Calculated properties

[CHGNet 0.3.0+D3(BJ) (machine-learned potential)] Sc2AlN3 (scandium aluminum nitride) [Immm, no. 71], +3% biaxial strain in the (001) plane: volume = 11 Å³/atom
[GGA-PBE] Cr4Ir7Ge6 (chromium iridium germanide) [Im-3m, no. 229]: volume = 15 Å³/atom
[PET-MAD-S 1.6 (machine-learned potential)] In3PAs2 [C222]: volume = 27 Å³/atom
[PET-OMAD-S (machine-learned potential)] LaNi2Si3 (lanthanum nickel silicide) [P6/mmm, no. 191], +0.8% biaxial strain in the (0001) plane: volume = 15 Å³/atom